crystal & case & method & remark & effective coordination number in cation layer 7 (counted from the face with the higher vacuum level) & effective coordination number in cation layer 8 (counted from the face with the higher vacuum level) \\
\hline
a free-standing (112) film of 8 cation layers cut from tetragonal (P42/nmc) HfO2 & indexed on a 3.6 × 3.6 × 5.2 Å cell, with 1 × (O added as a peroxide) on each face per 36 Å² cell & r2SCAN+rVV10 & not checked against measurements & 6.7 & 5.8 \\